InAl5As6 (space group No. 156) was studied in PBEsol (remark: doubtful), where its static relative permittivity equals 12.

ordered Hf0.25Ti0.25Zr0.5O2 (space group No. 121) (ε_biax = +2.25% in the (001) plane) was studied in PBEsol, where its static relative permittivity equals 47.

HfSi4C5 (space group No. 82) was studied in r²SCAN, where its static relative permittivity equals 13.

Within PBEsol, Ca2VN3 (space group No. 15) (ε_biax = +1.5% in the (001) plane) is found to have a static relative permittivity of 18.

Within PBE, cubic diamond (carbon) (external pressure of 6 GPa) is found to have a static relative permittivity of 6. When C (cubic, Fd-3m) at ambient pressure is measured, the static permittivity is 5.7.

ordered ZnS0.75Se0.25 (space group No. 6) was studied in PBEsol, where its static relative permittivity equals 9.

Within PBE, SnGeC14 (space group P-4m2) (+1% biaxial strain in the (001) plane, other dimensions held) is found to have a static relative permittivity of 8.

Within PBE, ScAlN2 (space group P3m1) is found to have a static relative permittivity of 12.

Within PBE+D3(BJ), Ge2CO2 (space group No. 119) is found to have a static relative permittivity of 9.

wurtzite boron nitride (-3% [0001] uniaxial strain) was studied in PBEsol+D3(BJ), where its static relative permittivity equals 7. In experiments on unstrained BN (phase not stated), the static permittivity is 7.1 (298 K, from infrared measurement).

potassium fluoride (space group No. 225) was studied in PBEsol, where its static relative permittivity equals 6. Experimentally, it has a static permittivity of 5.5 (NaCl type, infrared reflectivity oscillator fit).

Within PBEsol, zinc blende gallium monophosphide (keeping the AlP lattice) is found to have a static relative permittivity of 13. Measurements on unstrained GaP (zincblende, F-43m) find a static permittivity of 11.1 (300 K).